With r2SCAN, we obtain for a crystalline Mo$_{3}$Pb/a-HfO$_{2}$ gate stack, with 4.5 interfacial O atoms per nm² (remark: a learned potential made the glass; this method failed its lab check) an effective work function of 4.379 eV.